First-principles data

polar orthorhombic (Pca21) HfO2 with Sc on 9.38% of the cation sites and P on 9.38% of the cation sites, stress-free, one quasi-random Hf26Sc3P3O64 cell, lowest unconstrained path found for polarization reversal in 32 formula units; HSE06 on r2SCAN+rVV10 geometries (remark: not checked against measurements; the saddle is unconfirmed; may be too low); barrier height for polarization switching 82.0 meV per formula unit
monoclinic ZrO2 [P21/c], Hf on Zr's site next to Mg on Zr's site, charge 0; r²SCAN; Bader charge on a single O atom at 3.1 Å from the defect centre -1.36 e; net Bader charge of one oxygen atom located 3.7 Å from the center of the defect, for the lower-valued of 2 kinds of site there -1.30 e; O Bader charge averaged over 2 atoms of the type with the higher signed value among 2 types 3.7 Å from the defect center -0.76 e; Bader charge on a single Zr atom at 4.2 Å from the defect centre 2.64 e; Bader charge on a single Zr atom at 4.5 Å from the defect centre 2.64 e; Bader charge on a single Zr atom at 4.6 Å from the defect centre 2.66 e
(Zn, Ti)-codoped w-GaN with Zn on 16.7% and Ti on 16.7% of cation sites, (0001)-oriented film at -2% epitaxial strain, biaxial, one Ga32Zn8Ti8N48 special quasirandom structure, uniform switching through the hexagonal layered (h-BN-type) phase; HSE06 on r2SCAN+rVV10 geometries; calculated band gap (at the transition state) 2.4 eV
zinc-blende ZnSe, Au substitutional on Zn, M_tot = 2 μ_B at q = +1, M_tot = 1 μ_B at q = 0; HSE; (+/0) donor level above the valence band 0.13 eV; (+/0) donor level below the conduction band 2.29 eV
yttrium and tungsten co-doped ZrO2, antipolar orthorhombic phase (Pbca), at 12.5% and 6.25% of cation sites, respectively, stress-free, Zr26Y4W2O64 SQS supercell, one configuration; GGA-PBEsol (remark: not checked against measurements); shortest pseudocubic lattice parameter 5.050 angstrom; intermediate pseudocubic lattice constant 5.097 angstrom; length of the longest pseudocubic cell edge 5.264 angstrom
ZnF2(110) with one added ZnF2 unit, ligand transfer F* + HCl → Cl* + HF, which hands Cl to the added Zn atom (originally bonded to 5 F), cell area 1.65 nm²; rev-vdW-DF2//r2SCAN+rVV10 (remark: not checked against measurements; the product has a lower form); energy change from the most tightly bound state found to the separated products 0.96 eV
Mo diffusion along the (21-31) twin boundary in hcp Ru; r²SCAN (remark: this method missed its lab check); vacancy-mediated migration barrier of substitutional Mo on Ru sites along [-12-1-3], as an Mo–vacancy pair 1.94 eV; migration barrier of the pair of substitutional Mo and a vacancy on Ru sites (in the plane, perpendicular to [-12-1-3]) 1.98 eV; diffusion barrier of the Mo interstitial or interstitialcy along [-12-1-3] 1.34 eV; migration barrier of the Mo interstitial or interstitialcy (in the plane, perpendicular to [-12-1-3]) 1.77 eV
wurtzite Al0.75Sc0.25N carrying Ti on the cation sublattice at 8.33% site occupancy and C on the anion sublattice at 8.33% site occupancy, unstressed, one Al32Sc12Ti4C4N44 SQS, +P to −P along the lowest unconstrained path located, 48 f.u. switched; r²SCAN (remark: not checked against measurements); barrier height for polarization switching 64.9 meV per formula unit
single adsorbed magnesium atom on bare (0001)-oriented theta-TaN terminated by its tantalum plane, before reaction with the surface; RPBE (remark: the same calculation in r2SCAN+rVV10 missed its lab check); energy gain on adsorption of an isolated atom, E(slab) + E(free atom) − E(adatom/slab) 1.93 eV
gas-phase dissociative ionization e⁻ + LaCl2(NEt2) → LaCl2⁺ + NEt2 + 2 e⁻; CCSD(T)//ωB97X-D3(BJ) (remark: not checked against measurements); thermochemical onset at 0 K 9.78 eV
TS2 of aqueous Si-N scission by HF2⁻ (silicon nitride modeled as the cluster SiF3-N(SiH3)2), 6 further explicit waters, etchant at 1 mol/L, associative path; at this point: Si-F forms and H transfer; ωB97M-V/SMD//B3LYP-D4; Wiberg bond index (WBI) for the Si-N bond to the departing group 0.68; IAO-derived charge of the silicon center 1.96 e; IAO atomic charge on the departing N atom -1.35 e; Wiberg bond index of the forming Si–F bond 0.12
gas-phase reaction Ti(CH3)Cl3 + CH3OH → Ti(CH3O)Cl3 + CH4; ωB97X-D3(BJ); S(TS) − S(separated reactants) at 298 K and 1 bar on the singlet spin surface -165.5 J/(mol K); ZPE contribution to ΔH‡ relative to the separated reactants on the singlet surface -2.4 kJ mol⁻¹
MgCl2 (10-14), ligand transfer Cl* + Si(CH3)3(NMe2) → NMe2* + SiCl(CH3)3, which hands NMe2 to a top Mg atom (originally bonded to 5 Cl), cell area 1.56 nm²; r2SCAN+rVV10 (remark: this method missed its lab check on barriers; includes a rearrangement after desorption); overall activation barrier including product desorption (maximum energy increase from any state to a subsequent one) 2.34 eV
GaSe-type Ga2SeTe homobilayer with Te-terminated inner faces and Se-terminated outer faces in AbbA CbbC stacking, Ga pairs in the middle of each layer, stacking listed bottom to top, anions in uppercase; rev-vdW-DF2 (remark: not checked against measurements; sensitive to the choice of valence shells); E_rel vs. AbbA BaaB stacking 7.32 meV per unit cell; interlayer distance between facing atomic planes 3.471 angstrom
rhombohedral perovskite lanthanum aluminate, F substitutional on O neighboring a Mg substitutional on Al, minimum-energy configuration at every charge state; HSE (remark: rough, as the host's stress is far from linear; not checked against measurements); lowest eigenvalue of the elastic dipole tensor in charge state 0 (positive for lattice expansion) 7.3 eV; P_2 (q = 0), elastic dipole tensor eigenvalue with P_1 ≤ P_2 ≤ P_3 (positive for expansion) 9.3 eV; largest eigenvalue of the defect force-dipole tensor at charge 0 (positive when the defect expands the lattice) 9.9 eV
alpha-quartz germanium dioxide, Zr interstitial migration, path: the lowest for long-range travel along one line, charge +2; HSE (remark: not checked against measurements); lowest eigenvalue of the saddle-point elastic dipole tensor relative to the orientation-averaged ground state (positive for lattice expansion) -2.5 eV; middle principal value of the elastic dipole difference between the transition state and the orientational average of the ground state, positive for expansion 2.4 eV; maximum eigenvalue of the elastic dipole difference P_saddle − ⟨P_gs⟩, with ⟨ ⟩ the average over orientations (positive = expansive) 4.9 eV